Simulation summary

Calculations on In₂MgSe₆Zn₂ [#1] with GW (G0W0@HSE06) yield a computed band gap E_g of 2.36 eV.

With HSEsol, we obtain for Bi₂Cs₂O₅ [#1] (-1.5% strain applied along the [100] axis) a computed band gap E_g of 2.40 eV.

With DFT (r2SCAN), we obtain for vanadium digermanide [#139] (remark: without LO-TO splitting) a highest optical phonon frequency at Γ of 244 cm⁻¹.

Calculations on AgAuMg₆ [#139] with DFT (r2SCAN) yield a V/N of 19.8 Å^3/atom.

Calculations on Ag₃BMg [#194] (keeping the MgRh₃B lattice) with hybrid DFT (HSE06) yield an electronic density of states near the Fermi level (within about 0.2 eV) of 0.155 states/eV per atom.

Calculations on MoV2S6 [R-3] with r²SCAN+rVV10 yield a V/N of 17.4 Å^3/atom.

With DFT (PBEsol), we obtain for Ag₂In₃ [#164] an E_f of 0.00 eV per atom.

With SOGGA, we obtain for AlCoCuW [#99] an electronic density of states near the Fermi level (within about 0.2 eV) of 0.569 states/eV per atom and an average electron speed at the Fermi level of 3.467 10⁵ m/s.